rev-vdW-DF2 predicts that AlAuLu2Se5 (space group P3m1, No. 156) (at p = 1 GPa) has a lattice constant a of 3.942 Å, a cell length c of 15.54 Å, a density of 7.694 g/cm3, an average nearest-neighbor distance of 2.679 Å, a d_min(Se–first shell) of 2.602 Å and a longest Se–X distance (X = first-shell neighbor) of 2.969 Å.
DFT (PBEsol) gives PtPdNi2Ge4 (space group Pm) a lattice constant a of 5.518 Å, a unit-cell parameter b of 3.566 Å, a cell length c of 5.962 Å, a density of 10.04 g/cm3, an average nearest-neighbor distance of 2.412 Å and an angle β between the conventional lattice vectors a and c of 90.03 °.
DFT (PBE) gives Ti2Zr2HfN5 (space group C2/m, No. 12) a lattice constant a of 9.965 Å, a unit-cell parameter b of 4.474 Å, a cell length c of 7.049 Å, a density of 7.858 g/cm3, an average nearest-neighbor distance of 2.189 Å and an angle β between the conventional lattice vectors a and c of 134.9 °.
r2SCAN meta-GGA gives Nb3AsP2 (space group Cm, No. 8) (-1% biaxial strain parallel to (010)) a lattice constant a of 11.92 Å, a unit-cell parameter b of 3.419 Å, a cell length c of 9.987 Å, a density of 7.063 g/cm3, an average nearest-neighbor distance of 2.537 Å and a d_min(P–first shell) of 2.503 Å.
rev-vdW-DF2 gives Sn2MoS6 (space group C2/m, No. 12) (-3.6% biaxial strain parallel to (001)) a lattice constant a of 12.56 Å, a unit-cell parameter b of 3.403 Å, a cell length c of 8.761 Å, a density of 4.744 g/cm3, an average nearest-neighbor distance of 2.469 Å and a d_min(Sn–first shell) of 2.523 Å.
DFT (PBE) gives Si4CGe3 (space group Pm) (+2.4% uniaxial strain along [001]) a lattice constant a of 6.479 Å, a unit-cell parameter b of 3.754 Å, a cell length c of 12.66 Å, a density of 3.692 g/cm3, an average nearest-neighbor distance of 2.219 Å and a d_min(C–first shell) of 1.941 Å.
DFT (PBE) predicts that AlGa3N4 (space group Cm, No. 8) (-2% biaxial strain parallel to (010)) has a lattice constant a of 11.53 Å, a unit-cell parameter b of 3.238 Å, a cell length c of 5.421 Å, a density of 5.430 g/cm3, an average nearest-neighbor distance of 1.917 Å and a d_min(Al–first shell) of 1.889 Å.
DFT (PBEsol) predicts that CoIr (space group R-3m, No. 166) (+2.4% uniaxial deformation along [0001]) has a lattice constant a of 2.623 Å, a cell length c of 12.76 Å, a density of 16.46 g/cm3, an average nearest-neighbor distance of 2.610 Å, a d_min(Ir–first shell) of 2.610 Å and a longest Ir–X distance (X = first-shell neighbor) of 2.623 Å.